Simulation summary

We ran PBEsol + Boltzmann transport with a constant mean free path on zirconium carbosulfide MAX phase (crystal structure from r2SCAN) (remark: the same calculation in r2SCAN missed its lab check; so anisotropic that a polycrystal's value can lie far from the mean) and found that its low-field ordinary Hall constant at 295 K for a field applied along the a direction (positive if hole-like) is -23.6 ×10⁻¹⁰ m³/C, its low-field ordinary Hall coefficient R_H at 295 K for B ∥ c is -9.59 ×10⁻¹⁰ m³/C and its orientationally averaged weak-field ordinary Hall coefficient at 295 K is -18.9 ×10⁻¹⁰ m³/C.